DFT results

MgCdZn4Se2Te4 (space group C222) | optB86b-vdW | directionally averaged hole effective mass (harmonic mean): 0.216 m_e
Ga2 Mg1 S1 Se1 Te2 (space group P1) | DFT (LDA) | directionally averaged hole effective mass (harmonic mean): 0.256 m_e | E<sub>mix</sub> (ref. MgGa<sub>2</sub>S<sub>2</sub>Te<sub>2</sub> and MgGa<sub>2</sub>Se<sub>2</sub>Te<sub>2</sub>, both C2): 0.665 meV per atom
Ca6SSe5 (space group C2/m) | HLE17 | directionally averaged hole effective mass (harmonic mean): 0.537 m_e
InAl<sub>2</sub>P<sub>2</sub>Sb (space group I-4m2, tetragonal) | SCAN | directionally averaged hole effective mass (harmonic mean): 0.234 m_e
SiGe9 (space group Cm) | r2SCAN+rVV10 | directionally averaged hole effective mass (harmonic mean): 0.083 m_e
Ba<sub>3</sub>Ti<sub>2</sub>SnO<sub>9</sub> (space group P-3m1, trigonal) | DFT-PBEsol (remark: doubtful) | directionally averaged hole effective mass (harmonic mean): 1.098 m_e
AlBiSe<sub>3</sub> (space group C2/m, monoclinic) | rVV10 (remark: doubtful) | directionally averaged hole effective mass (harmonic mean): 0.927 m_e
Mg6Se2TeS3 (space group P1) | DFT (r2SCAN) (remark: doubtful) | directionally averaged hole effective mass (harmonic mean): 0.783 m_e